Computed values

| Crystal | System | Functional | Result |
|---|---|---|---|
| reactant complex of the gas-phase silylation WH2Cp2 + Si2Cl6 → WH(SiCl3)Cp2 + SiHCl3 | S = 0 | ωB97X-D3(BJ) | Si–H separation for the bond created by the reaction 2.93 angstrom; Mayer bond order for the silicon–hydrogen bond established in the course of the reaction 0.03 |
| second transition state in the aqueous oxidation of the Si-H bond of Si(SiH3)F2-H (a cluster model of silicon) by H2O2 with HF | 3 further explicit waters, etchant at 1 mol/L, its parts already together, multistep oxidation; at this point: H-O forms, Si-H breaks, O-O breaks and H transfer | B3LYP-D4/C-PCM | silicon–hydrogen separation along the bond to the leaving group 1.558 angstrom; magnitude of the imaginary vibrational frequency 511 cm⁻¹ |